We ran SevenNet-l3i5 (machine-learned potential) on corundum-type indium(III) oxide [R3̄c, rhombohedral] and found that its E_form is -1.56 eV atom⁻¹. In experiments on it, the formation enthalpy is -925.92 kJ/mol (α, 298 K).

When μ-Ta₆Ni₇ is calculated with r²SCAN+rVV10, the E_form is -0.26 eV atom⁻¹.

We ran BEEF-vdW on Ni₂CuGe₄ [R3̄m, rhombohedral] (remark: doubtful: it includes the strain energy of another functional's geometry) and found that its E_form is -0.07 eV atom⁻¹.

When Mg7Zn2Al2 [C2/m] is calculated with r²SCAN+rVV10 (remark: doubtful: it includes the strain energy of another functional's geometry), the E_form is 0.00 eV atom⁻¹.